Computed values

[HSE06 + Boltzmann transport with a constant mean free path] skutterudite Pt₄BaGe₁₂, DFT-r2SCAN optimised crystal structure (remark: the same calculation in r2SCAN missed its lab check): effective carrier density derived from the magnitude of the averaged Hall coefficient at 295 K = 1.04 ×10²² cm⁻³, ratio of Hall mobility to mean free path (in nm) at 295 K = 3.05 cm²/Vs
[RPBE] Ir (Fm-3m), in tension along [210], other stresses relaxed (remark: not checked against measurements; in r2SCAN an instability sets in before the peak): engineering strain corresponding to the ideal tensile strength = 10 %
[r²SCAN] a-InZnO (In:Zn = 1:3), Zn atom (bonded to 4 O; 2.85 Å from the defect) at an O vacancy holding one H (charge +1; as H on metal; the missing O was bonded to 3 In and 1 Zn; nearest metals Zn at 2.0 Å, In at 2.1 Å, In at 2.2 Å, In at 2.7 Å and Zn at 2.8 Å) (remark: such values missed their lab check; a learned potential made the glass; the sign means little, as η is near 1): ⁶⁷Zn quadrupole coupling constant (C_Q) = 17.3 MHz, electric field gradient asymmetry parameter = 0.94
[TASK on r²SCAN geometries] 3C polytype of SiC (F-43m) with bismuth substituting for 3.12% of the carbon at a dopant density of 1.5×10²¹ cm⁻³, neutral dopants arranged periodically, fixed undoped r2SCAN cell, without spin-orbit interaction (remark: not checked against measurements): Fermi level relative to the conduction band minimum in the rigid-band model of the undoped host with the same number of electrons = 0.688 eV, electronic density of states at EF from the undoped band structure, rigidly filled with the same number of conduction electrons = 3.7e+21 per eV per cm³
[B3LYP-D4/C-PCM] first transition state in the aqueous oxidation of the Si-C bond of Si(OH)3-CH2SiH3 (a cluster model of SiC or SiCO) by H2O2 with F⁻, 3 further explicit waters, etchant at 1 mol/L, its parts already together, multistep oxidation; at this point: Si-O forms and H transfer: silicon–carbon separation along the bond to the leaving group = 1.863 Å, modulus of the imaginary frequency ωi = 106 cm^-1, length of the forming Si–O bond = 2.080 Å, forming bond–leaving group bond angle = 84 degrees
[RPBE//rev-vdW-DF2] scission of surface-bound N₂ to 2 surface-bound N atoms on the Al/Ir termination of IrAl(110) (remark: not checked against measurements): energy change of the surface reaction, each species adsorbed on its own = 1.41 eV
[transition-state theory on HSE06-D3(BJ)//r²SCAN+rVV10] SiOCH model surface of methylated a-SiO₂ (2.8 Si-CH₃/nm², 1.4 OH/nm²), reaction O-H* + Ta(NtBu)(NMe2)3 → O-Ta(NHtBu)(NMe2)3* (Ta(NtBu)(NMe2)3 = (tert-butylimido)tris(dimethylamido)tantalum) at a full inhibitor layer of (dimethylamino)trimethylsilane (bound by SiMe3(NMe2) + H* → SiC3H9* + C2H7N; 0.7 per nm²), lateral cell area 1.45 nm², under 10 Pa of gas (remark: not checked against measurements; one patch of a glass that a learned potential made; the slab may have a lower form; with estimated vibrations): common logarithm of the forward reaction rate coefficient (per second, from the adsorbed state) at 250 °C = 2.6
[RPBE on r²SCAN geometries] rhodium metal (Rh) (Fm-3m), Rh-site Pd at the (111) ISF (remark: not checked against measurements): E_seg at the site nearest the fault plane, negative for binding = -0.028 eV
[r²SCAN+rVV10] Bi adatom on a free-standing 1H-WS₂ monolayer containing a single top-layer S vacancy, adsorption site on approach from below (remark: this method missed its lab check): z (mid-plane of the sheet = 0) = -4.71 Å
[r²SCAN] aluminum nitride (AlN) (P6₃mc), Al PKA, wurtzite structure, bonded to 4 N, 192-atom cell at 0 K, kicked along [-0.7 1 -0.3 0.12], 50° from pointing at a bonded neighbour, on a line that passes 0.8 Å from the Al atom 3.0 Å ahead, one trajectory after a recoil of 39.1 eV (remark: not checked against measurements): stored energy of the relaxed damage = 11.65 eV
[HSE06 on r²SCAN+rVV10 geometries] Pca2_1 Hf₀.₅Zr₀.₅O₂ (101) slab in vacuum (8 cation layers), polar axis c, Hf and Zr in alternate planes, at -3% biaxial strain, with 1 × (OH⁻ added on the positive face and H⁺ added on the negative face) per 35 Å² cell (remark: not checked against measurements; sensitive to the arrangement of H): vacuum level difference between the polar faces (positive minus negative) = 0.07 eV
[one-shot HSE06 on r²SCAN+rVV10 orbitals and geometries] a free-standing (100) film of 8 cation layers cut from β (C2/m) Ga2O3, indexed on a 12.2 × 3.0 × 5.8 Å cell, bare (remark: not checked against measurements; the k-mesh can miss a band edge): electron affinity (EA) based on the bulk conduction band edge, averaged over the top and bottom surfaces = 4.06 eV
[CCSD(T)//ωB97X-D3(BJ)] gaseous GaFI, name: fluoroiodogallium (remark: not checked against measurements; probably a little low, as the bonds to iodine come out too short): VEA = 2.48 eV, VDE (anion) = 3.45 eV
[PBE0-D3(BJ)/SMD//B3LYP-D4 with 12 explicit outer waters] aqueous equilibrium HP2O7³⁻ ⇌ P2O7⁴⁻ + H⁺, ligand, in any protonation state: pyrophosphate (remark: the method's mean absolute error on like measurements is 1.6 log units): acidity constant pK_a at 25 °C = 8.7
[HSE06 ΔSCF on r²SCAN+rVV10 geometries] amorphous InGaZnO₄ with 6.9 OH groups/nm², Si atom (in C3H9Si; bonded to 3 C, and to O of the surface) of reacted SiMe3Cl (split into C3H9Si (on O) and Cl (on In)), adsorption density 0.86 nm⁻² (remark: its lab check passed, but had no case like this; one small patch, and a learned potential made the glass; the surface is metastable, as it has a lower form; other products may be lower): Si 2p3/2 BE (vs. E_vac of the adsorbate-free surface, one-point calibration to experiment) = 106.21 eV
[transition-state theory on optB88-vdW//r²SCAN+rVV10] bare Cu(111), bis(cyclopentadienyl)ruthenium adsorbed on a full inhibitor layer of 3-hexyne (bound by hexyne → C6H9* + ½ H2; 2.7 per nm²), 1.48 nm² cell, gas at 10 Pa (remark: not checked against measurements; with estimated vibrations): log10 θeq of the intact molecule at 250 °C, neglecting reactions = -6.5
[r²SCAN+rVV10] wurtzite GaN with As on 8.33% of the anion sites, stress-free, Ga48N44As4 cell: mass density = 6.135 g cm⁻³, effective polar phonon frequency for E ⊥ c = 528 cm^-1, effective polar optical phonon frequency parallel to the c axis = 494 cm^-1
[RPBE on rescaled rev-vdW-DF2 geometries] RhAl(110) slab with one In atom substituted at the Al site 2.2 Å below its Al/Rh-terminated surface (remark: the same calculation in rev-vdW-DF2 missed its lab check on pure metals): substitution energy of In for Al (In referenced to gas-phase InH₃ minus 3/2 H₂, Al to solid Al) = 0.29 eV, segregation energy E_seg with respect to the same type of site at a depth of 4.3 Å (negative if this site is favoured) = -0.02 eV
[PBE0-D3(BJ)] gaseous B(SiCl3)Cl2: central-atom-to-ligand B-Si distance = 2.015 Å, central-atom-to-ligand B-Cl distance = 1.733 Å, intrinsic atomic orbital charge on the central B = -0.10 e, Q_Bader of the central B = 0.86 e
[HSE] wurtzite ZnO with Na on 8.33% of the cation sites and Ga on 8.33% of the cation sites, stress-free, one quasi-random Zn40Na4Ga4O48 cell, single domain (remark: not checked against measurements): stiffness coefficient C11 = 194 GPa, stiffness coefficient C12 = 108 GPa, stiffness coefficient C13 = 93 GPa, stiffness coefficient C33 = 185 GPa, stiffness coefficient C44 = 41 GPa
[r²SCAN+rVV10//rev-vdW-DF2] reaction MoH2Cp2(g) + 2 SiH4(g) → MoSi2(s) + 5 C2H2(g) + 5 H2(g) (remark: this method missed its lab check, putting depositions too far uphill): electronic contribution to the reaction energy = 9.53 eV, ΔG_rxn (200 °C, each gas at 1 bar) = 4.10 eV, ΔG_rxn (300 °C, each gas at 1 bar) = 3.10 eV, ΔG_rxn (400 °C, each gas at 1 bar) = 2.07 eV
[LAK] Ni₅LaP₃ (Cmcm), DFT-r2SCAN optimised structure, a0 < c0 < b0: specific Sharvin conductance, (001) plane = 0.367 ×10¹⁵ S/m², specific Sharvin conductance, (100) plane = 0.463 ×10¹⁵ S/m², specific Sharvin conductance, (010) plane = 0.364 ×10¹⁵ S/m², specific Sharvin conductance, (110) plane = 0.459 ×10¹⁵ S/m², specific Sharvin conductance, (101) plane = 0.464 ×10¹⁵ S/m², specific Sharvin conductance, (011) plane = 0.387 ×10¹⁵ S/m²
[HSE] bixbyite indium(III) oxide, Cu_In defect, charge +1, spin 3/2, on the In site with 6 O at a mean 2.18 Å, about C1 symmetry, nucleus: O with 1 Cu at 2.02 Å and 2 In at 2.26 to 2.37 Å, 2.02 Å from the atom with the most spin (remark: the ground state is unsure): PAW-sphere p spin population of the atom = 0.713 electrons
[DD-RSH-CAM] tetragonal perovskite BTO, Naᵢ defect (remark: the perfect host is probably unstable at 0 K): r_min(Na–O), charge state q = +1 = 2.05 Å, r_min(Na–O), charge state q = 0 = 2.05 Å
[rev-vdW-DF2] an adlayer of atomic P on Si-terminated PtSi(011) (axes b < a < c), 1.58 nm² cell (remark: the surface itself rearranges): surface work function at 12.7 adsorbates/nm² = 5.09 eV, Δq_Bader per adsorbate (mean, negative for electron gain) at 12.7 nm⁻² = -0.22 e, surface work function at 15.2 adsorbates/nm² = 4.63 eV, Δq_Bader per adsorbate (mean, negative for electron gain) at 15.2 nm⁻² = -0.14 e
[HSE06 on r²SCAN geometries] amorphous phase of In-Ga-Zn-O with 5:1:6 cation stoichiometry, Zn atom (bonded to 4 O and 1 H; to 4 O without the defect; 1.91 Å from the defect) at interstitial H (charge -1; as H on metal; nearest metals In at 1.9 Å, Zn at 1.9 Å, Zn at 3.0 Å, In at 3.1 Å and In at 3.3 Å) (remark: such values missed their lab check; a learned potential made the glass; usually not the lowest form at this charge): ⁶⁷Zn quadrupole coupling constant (C_Q) = -18.0 MHz
[HSE] disilicon dinitride oxide (Si₂N₂O) (Cmc2₁), C_N–Va_O center, charge +2, spin 1/2, about C1 symmetry, nucleus: N with 3 Si at 1.71 to 1.74 Å, 2.84 Å from the atom with the most spin: a_iso(¹⁴N) = 6.52 MHz, ¹⁴N anisotropic hyperfine constant b (A∥ = a + 2b) = 1.66 MHz, ¹⁴N nuclear quadrupole coupling constant = -2.14 MHz, asymmetry parameter η = 0.06, Voronoi spin population of the atom = 0.030 electrons, site-projected net spin of s character (PAW sphere) = 0.003 electrons
[rev-vdW-DF2] adsorbed layer of CN on Al-terminated RuAl(100), cell cross-section 1.07 nm^2 (remark: not checked against measurements): adlayer formation energy per adsorbate at 0.9 nm⁻², from CH₄(g), NH₃(g) and H₂(g) = 2.04 eV, adlayer formation energy per adsorbate at 3.7 nm⁻², from CH₄(g), NH₃(g) and H₂(g) = 2.10 eV, adlayer formation energy per adsorbate at 5.6 nm⁻², from CH₄(g), NH₃(g) and H₂(g) = 2.17 eV, adlayer formation energy per adsorbate at 7.4 nm⁻², from CH₄(g), NH₃(g) and H₂(g) = 2.32 eV
[rev-vdW-DF2] gaseous Mo2Cl10 in the saturated vapor over solid Mo2Cl10, P-1 phase, molecular solid, 1 formula unit in each primitive cell (remark: this method missed its lab check on differences between like compounds; melting and decomposition are ignored; the crystal has an imaginary mode; the crystal's vibrations may need more k-points; the crystal's electronic state is unsure; this functional's sublimation energies depend on the pseudopotentials): mole fraction x at the 1 Torr vapor-pressure temperature = 1.1e-05
[ωB97M-V//ωB97X-D3(BJ)] dissociation of ScF₃⁻ into ScF₂ and F⁻ in the gas phase (remark: not checked against measurements): reaction energy for dissociation at 0 K = 4.37 eV
[DFT-LDA] Y/F co-substituted anatase TiO₂ with 1 Y on the Ti sublattice and 1 F on the O sublattice per 8 f.u., energetically preferred among the configurations studied, no residual stress, space group No. 8 (Cm), a ≤ b (ideal anatase host axes), monodomain at 0 K with strain held fixed (remark: the same calculation in r2SCAN+rVV10 missed its lab check; functionals give different space groups; the cell is polar, so this may be a frozen ferroelectric's response): relative permittivity εr in the b direction from the D–E chord between ±1 MV/cm = 77.9, induced polarization ΔP along b at E = 1 MV/cm = 6.81 μC/cm2, charged energy density for a b-axis field of 1 MV/cm = 3.23 J/cm³
[PBE0-D3(BJ)] gas-phase reaction InH3 + HF → InH2F + H2: magnitude of the imaginary vibrational frequency at the first-order saddle point = 996 cm^-1, transition-state F-H bond length (bond being broken) = 1.201 Å, transition-state In-H bond length (bond being broken) = 1.982 Å, TS H-H distance (new bond) = 1.003 Å, forming In-F bond length in the transition state = 2.207 Å